r2SCAN+rVV10 gives NiPtO4 (space group P-3m1) (2 + 2 superlattice) a density of 8.280 g/cc, a nearest-neighbor distance averaged over all atoms of 1.958 angstrom, a lattice parameter a of 2.963 angstrom, a length of lattice vector c of 16.77 angstrom, a mean Ni–neighbor distance (6 nearest neighbors) of 1.916 angstrom and a mean Pt–neighbor distance (6 nearest neighbors) of 2.001 angstrom.

r2SCAN gives CaCdO2 (space group P4/nmm) (4 + 4 superlattice) a density of 5.722 g/cc, a nearest-neighbor distance averaged over all atoms of 2.344 angstrom, a lattice parameter a of 3.367 angstrom, a length of lattice vector c of 18.89 angstrom, a mean Cd–neighbor distance (6 nearest neighbors) of 2.365 angstrom and a mean Ca–neighbor distance (6 nearest neighbors) of 2.383 angstrom.

PBEsol predicts that MgNbFeCo (space group P4/mmm, no. 123) (superlattice with a 2 + 2 repeat) has a density of 7.323 g/cc, a nearest-neighbor distance averaged over all atoms of 2.553 angstrom, a lattice parameter a of 4.212 angstrom, a length of lattice vector c of 11.86 angstrom, a mean Co–neighbor distance (8 nearest neighbors) of 2.582 angstrom and a mean Fe–neighbor distance (8 nearest neighbors) of 2.569 angstrom.

r2SCAN gives V4InGaC2 (space group P-6m2) (3 + 3 superlattice) a density of 6.828 g/cc, a nearest-neighbor distance averaged over all atoms of 2.216 angstrom, a lattice parameter a of 2.968 angstrom, a length of lattice vector c of 39.43 angstrom, a mean Ga–neighbor distance (12 nearest neighbors) of 2.829 angstrom and a mean In–neighbor distance (12 nearest neighbors) of 2.937 angstrom.

r2SCAN gives MgZnPd6Cu4 (space group P-3m1, no. 164) (superlattice with a 1 + 1 repeat) a density of 9.945 g/cc, a nearest-neighbor distance averaged over all atoms of 2.586 angstrom, a lattice parameter a of 4.253 angstrom, a length of lattice vector c of 10.47 angstrom, a mean Mg–neighbor distance (8 nearest neighbors) of 2.626 angstrom and a mean Zn–neighbor distance (8 nearest neighbors) of 2.597 angstrom.

r2SCAN gives Y3PSbAs (space group P4/mmm, no. 123) (superlattice with a 1 + 1 repeat) a density of 5.282 g/cc, a nearest-neighbor distance averaged over all atoms of 2.891 angstrom, a lattice parameter a of 4.188 angstrom, a length of lattice vector c of 17.72 angstrom, a mean Sb–neighbor distance (6 nearest neighbors) of 2.989 angstrom and a mean As–neighbor distance (6 nearest neighbors) of 2.966 angstrom.

r2SCAN gives V2Ru4ZnSi (space group P4/mmm, no. 123) (superlattice with a 1 + 1 repeat) a density of 9.545 g/cc, a nearest-neighbor distance averaged over all atoms of 2.559 angstrom, a lattice parameter a of 4.190 angstrom, a length of lattice vector c of 5.943 angstrom, a mean Si–neighbor distance (8 nearest neighbors) of 2.549 angstrom and a mean Zn–neighbor distance (8 nearest neighbors) of 2.588 angstrom.

r2SCAN predicts that Cd3Hg3S4Se2 (space group P1, no. 1) (superlattice with a 1 + 1 repeat) has a density of 6.300 g/cc, a nearest-neighbor distance averaged over all atoms of 2.573 angstrom, a lattice parameter a of 7.325 angstrom, a b-axis length of 7.347 angstrom, a length of lattice vector c of 7.349 angstrom and a mean Hg–neighbor distance (4 nearest neighbors) of 2.605 angstrom.

PBEsol gives TaNbRu2Co2Al2 (space group P-4m2, no. 115) (superlattice with a 2 + 2 repeat) a density of 9.838 g/cc, a nearest-neighbor distance averaged over all atoms of 2.605 angstrom, a lattice parameter a of 4.259 angstrom, a length of lattice vector c of 12.06 angstrom, a mean Nb–neighbor distance (8 nearest neighbors) of 2.612 angstrom and a mean Ta–neighbor distance (8 nearest neighbors) of 2.606 angstrom.

PBEsol predicts that Mg2LaSmCu4 (space group P-6m2, no. 187) (superlattice with a 1 + 1 repeat) has a density of 6.294 g/cc, a nearest-neighbor distance averaged over all atoms of 2.765 angstrom, a lattice parameter a of 4.569 angstrom, a length of lattice vector c of 8.639 angstrom, a mean La–neighbor distance (14 nearest neighbors) of 3.194 angstrom and a mean Sm–neighbor distance (14 nearest neighbors) of 3.128 angstrom.

HSE06 predicts that Ca2CdZnSe2S2 (space group Pm) (2 + 2 superlattice) has a density of 3.495 g/cc, a nearest-neighbor distance averaged over all atoms of 2.544 angstrom, a lattice parameter a of 6.178 angstrom, a b-axis length of 8.604 angstrom, a length of lattice vector c of 8.582 angstrom and a cell angle beta (conventional cell) of 90.29 °.

r2SCAN predicts that Sc8FeRuCo2 (space group P422) (1 + 1 superlattice) has a density of 4.670 g/cc, a nearest-neighbor distance averaged over all atoms of 2.696 angstrom, a lattice parameter a of 6.274 angstrom, a length of lattice vector c of 5.731 angstrom, a mean Ru–neighbor distance (10 nearest neighbors) of 2.767 angstrom and a mean Fe–neighbor distance (10 nearest neighbors) of 2.723 angstrom.